r2SCAN with HSE06 band edges run on Sr6Y2Ga4O15 (C2), Eu on Y's site finished: emission FWHM at 300 K for hole capture in charge state -1 = 0.59 eV
HSE run on trigonal InAgP2Se6 (P-31c, #163), As_Se center finished: (+1/0) charge transition level above the VBM = 0.11 eV, (+1/0) charge transition level below the CBM = 1.33 eV, (0/-1) charge transition level above the VBM = 0.86 eV, (0/-1) charge transition level below the CBM = 0.59 eV
HSE run on monoclinic Bi2O2Se (bismuth oxyselenide) (C2/c, #15), (100) surface, Bi termination above O, from the bulk band edges finished: ionization energy = 4.67 eV; vs measured: Bi2O2Se (I4/mmm): ionisation energy = 5.1 eV (n-type, valence band level)
r²SCAN run on (10-11)-oriented rhombohedral Zr7Ba2O16 surface (R-3, #148), Zr termination above O finished: surface energy per unit area = 1.45 J m-2